Q: What does r2SCAN+rVV10 give for tricarbonyl(trimethylenemethane)ruthenium adsorbed on amorphous SiO2 slab bearing 4.1 surface Si-CH3 groups per nm² (simulation cell cross-section 1.45 nm²) (remark: not checked against measurements; one patch of a glass that a learned potential made; the slab may have a lower form)?
A: The molecular adsorption energy (negative if bound) is -0.54 eV.

Task: estimate the rev-vdW-DF2//r2SCAN+rVV10 result for tricarbonyl(1,3-cyclohexadiene)ruthenium adsorbed on a full inhibitor layer of pyridine (bound by pyridine → pyridine*; 2.5 per nm²), less one molecule per cell, on clean Ru(0001) (simulation cell cross-section 1.57 nm²) (remark: not checked against measurements).
Answer: molecular adsorption energy (negative if bound) -3.38 eV